Computed values

## Cd3B2Pb3C2 [P-6m2]
DFT-PBE results
lattice constant a: 3.982 Å
lattice constant c: 14.59 Å
density: 8.325 g/cm³
mean distance to the nearest neighbour: 2.430 Å
shortest distance from Pb to its first shell of neighbours: 2.299 Å
longest distance from Pb to its first shell of neighbours: 2.591 Å

## ZnSiN2 [R3m]
SevenNet-0 (machine-learned potential) results
lowest optical phonon at the zone centre (negative if imaginary): 164.1 cm⁻¹